DFT results

W (Im-3m)
functional: r²SCAN
electronic DOS in a window of about ±0.2 eV centered on the Fermi energy: 0.385 states/eV per atom
mean Fermi speed: 8.419 10⁵ m/s

NiFeOS (R3m)
functional: LDA
remark: doubtful
electronic DOS in a window of about ±0.2 eV centered on the Fermi energy: 0.600 states/eV per atom
mean Fermi speed: 1.764 10⁵ m/s
spin polarisation near the Fermi level: -36.30 %
max. atomic spin moment ms: 3.064 μ_B

NbMoSe3Te (P3m1)
functional: rVV10
electronic DOS in a window of about ±0.2 eV centered on the Fermi energy: 0.607 states/eV per atom

cubic EuTiO3, uniaxial strain ∥ [110]: +1%
functional: PBE
remark: doubtful
electronic DOS in a window of about ±0.2 eV centered on the Fermi energy: 0.782 states/eV per atom
spin polarisation near the Fermi level: 73.70 %